Calculated properties

We ran mBEEF on BaPd5 (F-43m) and found that its density of states within about 0.2 eV of the Fermi energy is 0.722 states/eV per atom.
When Sc3Hf2ZrRu3Ir3 (Imm2) is calculated with r²SCAN, the density of states within about 0.4 eV of the Fermi energy is 0.284 states/eV per atom.